r2SCAN+SOC predicts that In incorporated on the Al sublattice (In$_\text{Al}$) (site 2 of 2) in Al$_3$Nb$_2$Hf$_4$C$_3$ (C2/c) (1 in 6) (remark: doubtful: it includes the strain energy of another functional's geometry) has a substitution energy of 0.09 eV.